Calculated properties

* NbVS2Se2 [P-3m1], no spin: rVV10+SOC density of states within about 0.4 eV of the Fermi level 0.639 states/eV per atom
* VWS3Se [P3m1], external pressure of 6 GPa: DFT-LDA density of states within about 0.4 eV of the Fermi level 0.428 states/eV per atom, spin polarisation near the Fermi level -0.96 %, largest spin moment on one atom 0.140 μB
* Mg5Pt6Al [Immm]: r2SCAN+rVV10 density of states within about 0.4 eV of the Fermi level 0.213 states/eV per atom
* HfZr2PdNi3Sb4 [Pm], in the HfZr2PdNi3As4 lattice: DFT-LDA density of states within about 0.4 eV of the Fermi level 0.413 states/eV per atom
* BaNb5O8 [P4/m]: r2SCAN+D3(BJ) density of states within about 0.4 eV of the Fermi level 0.164 states/eV per atom
* Ni3Sn2Bi [Cmcm]: BEEF-vdW density of states within about 0.4 eV of the Fermi level 0.564 states/eV per atom
* Nb3Mo13 [Amm2], external pressure of 20 GPa: GAM density of states within about 0.4 eV of the Fermi level 0.521 states/eV per atom
* FeCo2Ir2ZnGa2 [Fmm2]: DFT (r2SCAN) density of states within about 0.4 eV of the Fermi level 0.412 states/eV per atom, spin polarisation near the Fermi level -24.04 %, largest spin moment on one atom 3.137 μB, energy relative to the P4mm order 0.269 meV/atom
* HfZr3STe7 [P3m1], external pressure of 6 GPa: rev-vdW-DF2 density of states within about 0.4 eV of the Fermi level 0.364 states/eV per atom
* SrCu2S4 [I41/a]: DFT (r2SCAN) density of states within about 0.4 eV of the Fermi level 0.296 states/eV per atom
* NbCrSe5 [P21/m]: DFT-LDA density of states within about 0.4 eV of the Fermi level 0.320 states/eV per atom, spin polarisation near the Fermi level 49.37 %, largest spin moment on one atom 2.890 μB
* C10H12Cl2AgN4O2 [P-1], external pressure of 1.5 GPa: r2SCAN+D3(BJ) (remark: doubtful: the average over energy may be far from the value at the Fermi level itself, and can even change the other way) density of states within about 0.4 eV of the Fermi level 0.088 states/eV per atom
* FePdSe4 [P21/c]: DFT (PBEsol) density of states within about 0.4 eV of the Fermi level 0.637 states/eV per atom, shear modulus (Hill average) 58.17 GPa, Young's modulus (Hill average) 150.6 GPa, Poisson's ratio (Hill average) 0.295, longitudinal speed of sound in a polycrystal 5.099 km/s, transverse speed of sound in a polycrystal 2.752 km/s
* BaSb4O6 [P4/mmm]: r2SCAN+rVV10 density of states within about 0.4 eV of the Fermi level 0.125 states/eV per atom
* NbSTe [Cm], external pressure of 6 GPa: hybrid DFT (HSE06) (remark: doubtful: the average over energy may be far from the value at the Fermi level itself, and can even change the other way) density of states within about 0.4 eV of the Fermi level 0.450 states/eV per atom
* Mn4FeRu3Ni4Ga4 [P-43m], +1.5% uniaxial strain along [111]: DFT (r2SCAN) (remark: doubtful) density of states within about 0.4 eV of the Fermi level 0.523 states/eV per atom, spin polarisation near the Fermi level 60.51 %, energy relative to the unstrained cell 2.626 meV/atom
* Sc2Cu9Ga [P4/mmm], in the Sc2Co9Ga lattice: BEEF-vdW density of states within about 0.4 eV of the Fermi level 0.560 states/eV per atom
* TaMo15 [Pm-3m], +1.5% (001) biaxial strain: hybrid DFT (HSE06) density of states within about 0.4 eV of the Fermi level 0.450 states/eV per atom, mean in-plane stress, positive in tension 8.197 GPa
* NbMo3Se7Te [P3m1], +2% biaxial strain in the (0001) plane: DFT-LDA (remark: doubtful: the average over energy may be far from the value at the Fermi level itself, and can even change the other way) density of states within about 0.4 eV of the Fermi level 0.254 states/eV per atom
* VRh [Pmma]: DFT (r2SCAN) density of states within about 0.4 eV of the Fermi level 1.074 states/eV per atom, shear modulus (Hill average) 80.56 GPa, Young's modulus (Hill average) 218.4 GPa, Poisson's ratio (Hill average) 0.355, longitudinal speed of sound in a polycrystal 6.134 km/s, transverse speed of sound in a polycrystal 2.906 km/s
* NiPd3Au2Sn8 [Pm]: DFT (PBEsol) density of states within about 0.4 eV of the Fermi level 0.365 states/eV per atom
* MgRuO4 [I41/a]: MS1 density of states within about 0.4 eV of the Fermi level 0.261 states/eV per atom, spin polarisation near the Fermi level 58.83 %, largest spin moment on one atom 1.037 μB
* AgRu2Al3In [Amm2]: DFT (r2SCAN) density of states within about 0.4 eV of the Fermi level 0.368 states/eV per atom
* Au6In5 [C2/m], uniaxial strain ∥ [100]: -1.5%: hybrid DFT (HSE06) density of states within about 0.4 eV of the Fermi level 0.280 states/eV per atom, energy relative to the unstrained cell 0.949 meV/atom, uniaxial stress, positive in tension -1.140 GPa
* Ga2Al4N3As3 [Cm]: N12 density of states within about 0.4 eV of the Fermi level 0.099 states/eV per atom
* BaV2O5 [C2/m]: DFT (PBEsol) density of states within about 0.4 eV of the Fermi level 0.543 states/eV per atom, spin polarisation near the Fermi level 49.26 %, largest spin moment on one atom 0.961 μB
* Sc6CuAuAl4 [I4/mmm]: DFT-LDA density of states within about 0.4 eV of the Fermi level 0.741 states/eV per atom
* Ir5Ni2Si2Ge2 [P3m1]: DFT (PBEsol) density of states within about 0.4 eV of the Fermi level 0.712 states/eV per atom
* C10H6Cl2AuI4N2 [P-1]: rVV10 density of states within about 0.4 eV of the Fermi level 0.113 states/eV per atom
* AlBNSb [P3m1], external pressure of 2 GPa: r2SCAN+rVV10 density of states within about 0.4 eV of the Fermi level 0.145 states/eV per atom
* MnIr3O8 [R-3m], uniaxial strain ∥ [11-20]: -1%: MS-B86bl density of states within about 0.4 eV of the Fermi level 0.648 states/eV per atom, spin polarisation near the Fermi level 4.94 %, largest spin moment on one atom 3.008 μB
* Zr12Cu3Ni [I4/mmm]: HSE12s density of states within about 0.4 eV of the Fermi level 0.741 states/eV per atom